DFT results

* FePO3 in R3m, #160: AM05 ΔH_f -1.30 eV per atom
* Si2CrMo2N5 in R3m: PET-OMat-S (machine-learned potential) (remark: not the ground state) ΔH_f -0.34 eV per atom
* half-Heusler MgAuSn in F-43m, #216: LDA ΔH_f -0.50 eV per atom
* RhCo2CuAl2 in P-4m2, #115: PET-OMat-S (machine-learned potential) ΔH_f 0.06 eV per atom
* ordered Mn2Ga0.5Al0.5C in P-6m2, #187: GGA-PBEsol (remark: doubtful) ΔH_f -0.19 eV per atom
* RbOs2S6 in Fd-3m, #227: PET-OMat-S (machine-learned potential) ΔH_f -0.13 eV per atom
* ordered W0.5Mo0.5S0.75Te1.25 in Pm, #6: r2SCAN+rVV10 (remark: doubtful: it includes the strain energy of another functional's geometry) ΔH_f -0.43 eV per atom
* MgZnSe2 in P4/mmm: GGA-PBEsol ΔH_f -0.86 eV per atom